FeBr$_{2}$, 2D sheet, two layers, parallel, Br over Br
functional: DFT-PBE
magnetic moment per atom: 1.3 μB per atom

SnS2, sheet, two layers, turned 180°, S over Sn
functional: HSE06+D3(BJ)
computed minimum vertical band gap: 2.532 eV

In2AsSb in P-4m2
functional: DFT-PBEsol
average volume per atom: 31 A^3/atom

MoSTe, 2D sheet, two layers, parallel, Te over S
functional: PET-OMat-S+D3(BJ) (machine-learned potential)
interlayer binding energy of the bilayer: 0.393 J m-2